| Compound | Space group | System | Functional | Result |
|---|---|---|---|---|
| La2Zn3InAl4 | P-4m2 | - | DFT (r2SCAN) | lattice constant a 4.334 Å; lattice parameter c 11.04 Å |
| Zn3Si3WO12 | R3 | B-for-Si substitution, 1/6 substitution | hybrid DFT (HSE06) | lattice constant a 10.96 Å; lattice parameter c 7.393 Å; mean dopant-site bond length (CN = 4) 1.484 Å; volumetric strain based on volume per atom -1.110 % |